compound; space group; system; method; D(E) averaged from about 0.4 eV below to about 0.4 eV above E_F [states/eV per atom]
Zr2W2S7Se; P3m1, #156; on the lattice of W2Mo2S7Se; r2SCAN+D3(BJ); 0.299
PtSnHf2Se8; P2/m, #10; +2.4% uniaxial strain along [100]; DFT (LDA); 0.268
V4Ta2C3N3; P3m1, #156; on the lattice of Ta2Nb4C3N3; DFT (PBEsol); 0.612
HgSb2; P-3m1, #164; -; DFT (PBEsol); 0.351
GaIr2Hf; Fmmm, #69; -; DFT (LDA); 0.234
Sn2Rh2Sr; Fmmm, #69; -; DFT (LDA); 0.497
Pt2SnNbSe8; P2/m, #10; -; rMS-RPBEl; 0.275
Al4W2Nb5Ti; I4mm, #107; +3.6% shear strain between [110] and [001]; AM05; 0.755